We ran LDA on r²SCAN+rVV10 geometries on a wurtzite Al$_{0.67}$Sc$_{0.33}$N(0001) thin-film capacitor with its top and bottom W(110) electrodes shorted together (8 cation planes thick, ordered alloy with zigzag chains of the rarer cation, bcc W strained to fit the film, abrupt single-domain model, with 2/3 N added for each outermost cation at its top interface, polarized toward the top interface) (remark: not checked against measurements; includes any change in the interface's reconstruction) and found that its energy of the N-enriched interface relative to the stoichiometric one (N$_{2}$ reservoir at 0 K, no corrections) is -2.42 eV per N added.
When a wurtzite-phase AlN (0001) layer between two grounded Ti-terminated TiN (111) contacts (8 cation planes thick, rock-salt TiN strained to fit the film, abrupt single-domain model, with 1/3 N added for each outermost cation at its top interface, polarized away from the top interface) is calculated with PBEsol with a finer k-mesh on r²SCAN+rVV10 geometries (remark: not checked against measurements; includes any change in the interface's reconstruction), the energy of the N-enriched interface relative to the stoichiometric one (N$_{2}$ reservoir at 0 K, no corrections) is 0.74 eV per N added.
When a wurtzite AlN(0001) thin-film capacitor with its top and bottom Pt(111) electrodes shorted together (8 cation planes thick, fcc Pt strained to fit the film, abrupt single-domain model, with 2/3 N added for each outermost cation at its top interface, polarized away from the top interface) is calculated with r²SCAN+rVV10 (remark: not checked against measurements; an electrode reconstructed; an electrode reconstructed in the reference capacitor; includes any change in the interface's reconstruction), the energy of the N-enriched interface relative to the stoichiometric one (N$_{2}$ reservoir at 0 K, no corrections) is 1.90 eV per N added.